First-principles data

- amorphous In-Ga-Zn oxide (In:Ga:Zn = 1:1:2), O atom (bonded to 1 In and 2 Ga at 1.87 to 2.09 Å), defect-free, quenched sample 3: r2SCAN (remark: such values missed their lab check; a learned potential made the glass) quadrupole coupling C_Q of ¹⁷O 3.75 MHz, field-gradient asymmetry η 0.20
- reaction MoH(Cp)* → Mo(Cp)* + H* on Mo(110): optB88-vdW//rev-vdW-DF2 (remark: this method puts whole depositions too far uphill) reaction energy (each species adsorbed separately) 0.07 eV
- wurtzite GaN [P63mc], interstitial Mo, net spin 3 μB at charge +3 and 2 μB at charge +2: HISS (remark: such values missed their lab check) emission width at 0 K (electron capture at charge +3) 0.41 eV, emission width at 0 K (hole capture at charge +2) 0.42 eV
- InP(110) slab, initially bare, with Cl surface coverage of 16.3 atoms per square nanometre, reaction Cl(g) → Cl(surface), 1.47 nm² surface cell: HSE06//r2SCAN+rVV10 (remark: r2SCAN+rVV10 missed its lab check on metals; a rebuilt layer, which a real surface needn't reach) mean reaction energy (from zero up to this coverage) -2.65 eV
- monoclinic (P21/c) HfO2 with Ca on 3.12% of the cation sites and compensating vacancies on 1.56% of the O sites, clamped to the polar phase's (111) plane at +3% biaxial strain, in its own lowest orientation, one quasi-random Hf31CaO63 cell: r2SCAN+rVV10 (remark: not checked against measurements) energy relative to the polar Pca21 film -46.0 meV per formula unit
- a-InZnO (In:Zn = 5:1), O atom (neighbours In at 2.11 Å (which has 5 O), In at 2.13 Å (6 O), In at 2.30 Å (5 O), In at 2.38 Å (6 O); 1.7 Å from the defect) at an O vacancy (charge +2; the missing O was bonded to 3 In; nearest metals In at 2.0 Å, In at 2.3 Å, In at 2.7 Å, In at 3.2 Å and In at 3.3 Å): LAK on r2SCAN geometries (remark: such values missed their lab check; a learned potential made the glass) quadrupole coupling C_Q of ¹⁷O -2.23 MHz, field-gradient asymmetry η 0.35
- gaseous CuCl2, name: copper dichloride: ωB97M-V//ωB97X-D3(BJ) (remark: not checked against measurements; the double hybrid and the other functionals disagree) vertical electron affinity 4.14 eV, adiabatic electron affinity 4.20 eV, anion vertical detachment energy 4.35 eV
- amorphous Al2O3 on amorphous SiO2, model's 15 O atoms bonded to two Al and one Si in the amorphous SiO2 in a stack: PBEsol on HSE06 geometries (remark: atoms' shifts narrowly missed their lab check; one small model of the interface; includes this model's interface dipole) mean initial-state O 1s binding-energy shift (relative to the mean line inside the amorphous Al2O3) 0.64 eV, lowest initial-state O 1s binding-energy shift (relative to the mean line inside the amorphous Al2O3) -0.01 eV, highest initial-state O 1s binding-energy shift (relative to the mean line inside the amorphous Al2O3) 1.59 eV
- bare α-Al2O3(0001), surface Al atom (bonded to 3 O, and to Cl of the adsorbate; 0.5 Å above the adsorbate-free surface's top heavy atom) beside reacted SiMeCl3 (split into CH3Cl2Si (on Al and O) and Cl (on Al)), coverage 0.73 per nm²: r2SCAN on r2SCAN+rVV10 geometries (remark: other products may be lower) Bader charge of Al (ground state) 2.47 e, Bader charge of Al (with the core hole, counting its charge) 2.89 e
- tungsten (W) [Im-3m], Co solute substituting for W at the edge dislocation with Burgers vector 1/2⟨111⟩, slip vector 1/2⟨111⟩ on (110), line sense along ⟨112⟩, one defect per 7.7 Å of dislocation length: PBEsol distance from Co to its nearest atom (in the bulk) 2.72 Å, Löwdin charge of Co (in the bulk) 0.50 e, Hirshfeld moment of Co (in the bulk) 1.40 μB
- In-Ga-Zn oxide (amorphous, 4:2:3 metal atomic ratio), O atom (bonded to 1 In and 3 Zn at 1.92 to 2.31 Å), melt-quench model no. 1, without defects: HSE06 on r2SCAN geometries (remark: such values missed their lab check; a learned potential made the glass) quadrupole coupling C_Q of ¹⁷O -1.77 MHz
- gas-phase dissociative ionization e⁻ + GeCl3(OtBu) → GeCl3⁺ + OtBu + 2 e⁻: B2GP-PLYP-D3(BJ)//ωB97X-D3(BJ) (remark: not checked against measurements) thermochemical threshold energy at 0 K 12.28 eV
- gas-phase dissociation ZrF(NMe2)2 → ZrF(NMe2) + NMe2: PBE0-D3(BJ)//ωB97X-D3(BJ) (remark: not checked against measurements; a ground state's spin is unsure) bond dissociation energy at 0 K 3.94 eV
- C14 ReBe2: r2SCAN + spin-orbit coupling (remark: not checked against measurements) product ρλ of resistivity and mean free path (constant mean free path, along a) 11.4 ×10⁻¹⁶ Ω m², product ρλ of resistivity and mean free path (constant mean free path, along c) 8.21 ×10⁻¹⁶ Ω m², product ρλ of resistivity and mean free path (constant mean free path, averaged over directions) 10.1 ×10⁻¹⁶ Ω m²
- an isolated pair of neutral Ge and Hf atoms, lowest electronic state found, positive if the Hf end is positive: scalar-relativistic r2SCAN dipole moment (0.35 Å apart) -0.72 D, dipole moment (0.4 Å apart) 1.50 D, dipole moment (0.45 Å apart) 2.90 D, dipole moment (0.5 Å apart) 3.26 D, dipole moment (0.6 Å apart) 4.88 D, dipole moment (0.7 Å apart) 4.34 D
- an isolated pair of neutral Sc and Au atoms, lowest electronic state found, classical scattering by the repulsive part of the potential, by centre-of-mass energy: scalar-relativistic Hartree-Fock (remark: not checked against measurements) momentum-transfer cross section (at 100 eV) 4.44 Å², momentum-transfer cross section (at 300 eV) 2.78 Å², momentum-transfer cross section (at 1000 eV) 1.56 Å², momentum-transfer cross section (at 3000 eV) 0.830 Å²